Computed values

Calculations on wurtzite AlN co-doped with Mg (25% of cation sites) and Ta (12.5% of cation sites) ((0001) film at -3% biaxial strain, one quasi-random Al30Mg12Ta6N48 cell, single domain) with PBEsol (remark: not checked against measurements) yield an elastic constant C11 of 316 GPa, an elastic constant C12 of 152 GPa, an elastic constant C13 of 112 GPa, an elastic constant C33 of 288 GPa and an elastic constant C44 of 69 GPa.
With r²SCAN, we obtain for an O atom (neighbours Ga at 1.88 Å (which has 4 O), In at 2.13 Å (5 O), In at 2.20 Å (5 O), In at 2.59 Å (4 O); 2.74 Å from the defect) at an O vacancy (charge 0; the missing O was bonded to 2 In and 1 Zn; nearest metals In at 2.0 Å, Zn at 2.1 Å, In at 2.6 Å, In at 2.7 Å and Ga at 3.4 Å) in amorphous In-Ga-Zn oxide (In:Ga:Zn = 3:1:1) (remark: such values missed their lab check; a learned potential made the glass; it may ionize in a larger cell) a quadrupole coupling C_Q of ¹⁷O of 2.65 MHz and a field-gradient asymmetry η of 0.39.
Calculations on Sn on Si's site next to interstitial H in diamond cubic Si (Fd-3m) (net spin 0 μB at charge +1 and 1 μB at charge 0, in a metastable form at charge +1) with HSE06 (remark: one charge is never the lowest (negative U)) yield a transition level above valence band (+1/0) of 0.10 eV and a transition level below conduction band (+1/0) of 1.04 eV.
Calculations on the aqueous equilibrium [VO2(H2O)4]⁺ + C6H6O2 ⇌ [VO(C6H5O2)(OH)(H2O)2]⁺ + 2 H2O (ligand, in any protonation state: catecholate) with r²SCAN-D4/SMD//B3LYP-D4 with 12 explicit outer waters (remark: not checked against measurements, and ωB97M-V/SMD's mean absolute error on binding constants is 1.8 log units) yield a log10 of the equilibrium constant at 25 °C of 4.7.
Calculations on a wurtzite AlN(0001) capacitor with short-circuited Ag(110) electrodes (8 cation planes thick, fcc Ag strained to fit the film, abrupt single-domain model) with r²SCAN+rVV10 (remark: not checked against measurements; the electrode is strained by up to 7.0%; an electrode reconstructed) yield an out-of-plane electric field in the film (negative if it opposes the polarization) of -8.1 MV/cm.
Calculations on an interstitial nitrogen atom in HfZrO4 (#7) (polar orthorhombic phase, Hf and Zr in alternate (001) planes, charge -2, spin 1/2, about C1 symmetry, nucleus: Zr with 7 O at 2.08 to 2.49 Å and 1 N at 2.27 Å, 2.27 Å from the atom with the most spin) with PBEsol on HSE06 geometries (remark: this charge is never the stable one; the isotropic part lacks core polarization) yield an axial ⁹¹Zr hyperfine coupling b (A∥ = a + 2b) of -1.92 MHz.
With r²SCAN with HSE06 band edges, we obtain for an interstitial hydrogen atom in AlAs a highest stable charge of 1 e and a lowest stable charge of -1 e.
Calculations on HfCl4 adsorbed on a full inhibitor layer of 1,3-dimethylimidazol-2-ylidene (bound by IMe → C5H7N2* + ½ H2; 3.8 per nm²), less one molecule per cell, on bare Ru(0001) (1.57 nm² cell, gas at 10 Pa) with transition-state theory on optB88-vdW//r²SCAN+rVV10 (remark: not checked against measurements; with estimated vibrations) yield a log10 of the equilibrium fractional coverage by the intact molecule, ignoring reactions (250 °C) of -4.8.
With r²SCAN+rVV10, we obtain for Sc-doped wurtzite GaN with Sc on 33.3% of cation sites ((0001) film at -3% biaxial strain, one quasi-random Ga32Sc16N48 cell, single domain) (remark: not checked against measurements) a piezoelectric constant e33 of 0.81 C/m², a piezoelectric constant e31 of -0.66 C/m², a piezoelectric constant e15 of -0.46 C/m² and a piezoelectric constant e31,f of a clamped film of -1.02 C/m².
With transition-state theory on optB88-vdW//r²SCAN+rVV10 (no better than guessing on published processes), we obtain for the initial uptake of tricarbonyl(1,3-cyclohexadiene)ruthenium after the inhibitor bis(dimethylamino)dimethylsilane (100 Pa; a layer with a one-molecule gap in each cell wherever it stays) on TiN(100) (bare) versus OH-terminated a-SiO2 at 4.1 per nm² (precursor at 10 Pa) (remark: r2SCAN+rVV10 missed its lab check on sticking probabilities; first steps on ideal surfaces, not a film's selectivity; one patch of a glass that a learned potential made; the limits are for a further step that takes 1 s or no time; the slab has a lower form; this approach missed its lab check on selectivity; uptake on SiO2 may be too high; uptake on TiN(100) is rough) a lower limit of log10 of the uptake rate on TiN(100) over that on SiO2 (150 °C) of 8.3, a lower limit of log10 of the uptake rate on TiN(100) over that on SiO2 (250 °C) of 6.8, a lower limit of log10 of the uptake rate on TiN(100) over that on SiO2 (350 °C) of 5.7, a upper limit of log10 of the uptake rate on TiN(100) over that on SiO2 (150 °C) of 11.1, a upper limit of log10 of the uptake rate on TiN(100) over that on SiO2 (250 °C) of 8.0 and a upper limit of log10 of the uptake rate on TiN(100) over that on SiO2 (350 °C) of 8.5.
With r²SCAN+rVV10//rev-vdW-DF2, we obtain for MoNF* dissociation to MoN* and F* on the Mo/N termination of β-Mo2N(001) (remark: this method puts whole depositions too far uphill) a reaction energy (each species adsorbed separately) of 0.76 eV.
With HSE06 ΔSCF on r²SCAN+rVV10 geometries, we obtain for a surface N atom (bonded to 2 H and Si, and to Hf of the adsorbate; donating an H bond to N; 0.2 Å above the adsorbate-free surface's top heavy atom) beside the adsorbed product of the step N-Hf(NEtMe)3* + N2H4 → N-Hf(NEtMe)2(NHNH2)* + HNEtMe (earlier: Hf(NEtMe)4 binds at N-H and loses NEtMe as HNEtMe) on NH2/NH-terminated β-Si3N4(0001) with 6.0 NH2 nm⁻² and 6.0 NH nm⁻² (coverage 0.67 per nm²) (remark: its lab check passed, but had no case like this; the product may have lower forms) a core-level N 1s binding energy (from the vacuum level of the adsorbate-free surface, calibrated to one measured line) of 402.26 eV and a core-level N 1s binding-energy shift (relative to the substrate's own line) of 1.82 eV.
Calculations on interstitial H in HfN (Fm-3m) (most stable site, H next to 4 Hf and 4 N) with r²SCAN yield a Bader charge of H of -0.52 e and a Bader volume of H of 3.4 Å³.
Calculations on an O atom (bonded to 1 In and 3 Zn; 3.12 Å from the defect) at interstitial H (charge -1; as H on metal; nearest metals Zn at 1.6 Å, In at 2.1 Å, Ga at 2.3 Å, Ga at 2.9 Å and Ga at 3.0 Å) in InGaZnO4 (amorphous, quench rate = 270 K/ps) with LAK on r²SCAN geometries (remark: such values missed their lab check; a learned potential made the glass; usually not the lowest form at this charge) yield a quadrupole coupling C_Q of ¹⁷O of 2.30 MHz.
With B2GP-PLYP-D3(BJ)//ωB97X-D3(BJ), we obtain for the gas-phase dissociative electron attachment e⁻ + SiMeBr2 → SiMeBr + Br⁻ (remark: not checked against measurements) a thermochemical threshold energy at 0 K of -0.54 eV.
With HSE06, we obtain for a chlorine dopant on a carbon site next to a vacancy on the silicon sublattice in 4H-SiC (4H polytype, charge +1, spin 1, on the hexagonal site of Si and the quasi-cubic site of C, about Cs symmetry, nucleus: Cl with 3 Si at 2.26 to 2.29 Å, part of the defect, 3.05 Å from the atom with the most spin) a quadrupole coupling eQVzz/h of ³⁵Cl of 20.7 MHz, a field-gradient asymmetry η of 0.03, a net spin on the atom (in its Voronoi cell) of 0.021 electrons, a net s spin on the atom (in its PAW sphere) of -0.002 electrons, a net p spin on the atom (in its PAW sphere) of 0.003 electrons and a net d spin on the atom (in its PAW sphere) of 0.005 electrons.